crystal; space group; method; remark; E_form [eV per atom]
ScTiAl₆; #123; GGA-PBEsol; -; -0.4
Sc₂SiGeO₇; #8; optB86b-vdW; doubtful: it includes the strain energy of another functional's geometry; -3.0
VRuAuZn; #216; r²SCAN; -; -0.1
ZnScAsSe; #160; PET-OMat-S (machine-learned potential); -; -0.8
InSnO₂; #166; r²SCAN; -; -1.4
BaCu2Al; R-3m; AM05; -; -0.2
CsVTe₃; #20; HSE; -; -0.6
LaCo₂PtAl₂; #66; GGA-PBEsol; -; -0.6
CsRb₂KH₄; #65; HSE; -; -0.2
BeZnS2; P-4m2; GGA-PBEsol; -; -0.9
kesterite Cu₂ZnGeS₄; -; PET-OMat-S (machine-learned potential); -; -0.5
Ag₃VTe₄; #215; LDA; -; -0.1
TiGeO₄; #14; r²SCAN; -; -2.6
Cu2MgSnSSe3; Cm; GGA-PBEsol; -; -0.5
RbNaPtH₂; #160; MACE-MPA-0+D3(BJ) (machine-learned potential); -; -0.2
LaAgZnGa2; I-4m2; GGA-PBEsol; -; -0.5